Task: estimate the r2SCAN+rVV10 result for the (01-11) surface plane of trigonal Cd3 Cu2 I18 Mg5 [P321, #150].
Answer: γ_surf 0.19 J/m2

Q: What does r²SCAN give for the (111) surface of CuAgP4 [P-1]?
A: The γ_surf is 0.63 J/m2.